First-principles data

Within r²SCAN, LaNi2Si(10-11) surface in R-3m (terminated by half a layer of Si over Ni) is found to have an E_vac − EF of 4.0 eV.

Within HSE06, fluorine substituting for selenium in Ba3P2Se8 in P21/c (4e site (0.12, 0.55, 0.15)) is found to have a trap level Et − Ev (+1/-1) of 1.30 eV and a trap depth Ec − Et (+1/-1) of 0.74 eV.

Within HSE06, Au2P2Se6Tl2(010) surface in C2/m (terminated by 2 Se (out of AuSe2) over Au (out of AuSe2) and Tl2P2Se2, from the bulk band edges) is found to have an ionization potential (IP) of 5.8 eV.

The (100) surface of YBi12O20 in I23 (ending in 2 O over 2 Bi) was studied in r²SCAN, where its surface formation energy equals 0.6 J/m^2.

Within HSE06, the (100) surface plane of magnesium amidoborane monoammoniate (Mg(NH3)(H5BN)2) in P21/c (terminated by half a layer of H over N, from the bulk band edges) is found to have an ionization potential (IP) of 6.0 eV.

Within r²SCAN, AsCuEu(10-12) surface in P63/mmc (terminated by CuAs over 2 Eu) is found to have a Cu surface-atom displacement along the outward normal, referenced to the slab center of -0.24 Å and an As surface-atom displacement along the outward normal, referenced to the slab center of -0.14 Å.

A random alloy of Ca0.75Sr0.25MoO4 in I41/a was studied in r²SCAN, where its formation energy per atom equals -2.8 eV/atom.

Within r2SCAN with HSE06 band edges, an interstitial hydrogen atom in B2Ba4N4O in Cmce (growth conditions giving the lowest defect formation energy) is found to have an E_f(q = +1, EF = E_VBM) of -1.10 eV and an E_f(q = -1, EF = E_VBM) of 3.62 eV.

A copper-on-tin antisite defect in stannite copper cadmium tin selenide in I-42m (growth conditions giving the lowest defect formation energy) was studied in r2SCAN with HSE06 band edges (remark: further charges may be stable), where its defect formation energy E^f for a mid-gap Fermi level equals 1.25 eV.

Within r²SCAN, N8Ti7Zr(100) surface in Fm-3m (terminated by ZrTi3N4 over Ti4N4 and, on the other side, terminated by Ti4N4 over ZrTi3N4) is found to have a mean surface energy γ of 1.46 J/m^2 and an average isotropic surface stress (positive = tensile) of 3.7 N/m.

Within r2SCAN+rVV10, Cd3HgTe4(102) surface in I-42m (terminated by Cd3HgTe4 over Cd3HgTe4) is found to have a surface formation energy of 0.3 J/m^2.

Within r2SCAN with HSE06 band edges, a missing magnesium atom in Ga4MgO7 in C2/c (remark: further charges may be stable) is found to have a trap level Et − Ev (-1/-2) of 2.07 eV and a trap depth Ec − Et (-1/-2) of 2.44 eV.

Cobalt substituting for tin in magnesium tin nitride (MgSnN2) in I-42d (Δμ from equilibrium with the host's decomposition products) was studied in r2SCAN with HSE06 band edges, where its E_f(q = +3, EF = E_VBM) equals 1.07 eV, its E_f(q = +2, EF = E_VBM) equals 0.88 eV, its E_f(q = +1, EF = E_VBM) equals 1.18 eV, its E_f(q = 0, EF = E_VBM) equals 2.37 eV, its E_f(q = -1, EF = E_VBM) equals 4.20 eV and its E_f(q = -2, EF = E_VBM) equals 7.21 eV.

CuMgP(100) surface in Pnma (terminated by Mg over Cu) was studied in r²SCAN, where its half the trace of the surface stress tensor (tensile positive) equals -0.3 N/m.

An interstitial fluorine atom neighboring boron at a substitutional site in germanium-I was studied in HSE06 (remark: shallow levels aren't counted), where its highest stable charge state equals 0 e and its most negative stable charge state equals -2 e.

Within r2SCAN+rVV10, the (110) surface of Y5Sb4S in I4/m (ending in YSb over Sb) is found to have a surface formation energy of 1.1 J/m^2.